Computed values

When an O atom (bonded to 1 In and 2 Ga; 3.86 Å from the defect) at interstitial H (charge -1; as a hydroxyl; nearest metals Ga at 2.4 Å, In at 2.5 Å, Zn at 2.7 Å, In at 2.9 Å and In at 3.0 Å) in low-density non-crystalline InGaZnO4 (mass density 4.75 g/cm³) is calculated with DFT-r2SCAN (remark: not checked against measurements; a learned potential made the glass; metals trap two of the electrons, and in HSE06 such forms are almost never as stable as charge +1; without the cell's charged background, about 0.2 eV higher per unit of positive charge; with the core hole its sign may differ), the O 1s BE shift (initial state only) vs. mean O BE of the defect-free film is 0.20 eV and the initial-state O 1s core-level shift (CLS) from the same atom's binding energy in the pristine structure is 0.03 eV.